Calculated properties

crystal; symmetry; case; theory; remark; DOS within ~0.2 eV of E_F [states/eV per atom]; ⟨v_F⟩ [10⁵ m/s]
WC; P63mc, #186; cell parameters taken from WN; SCAN; doubtful; 0.201; 4.065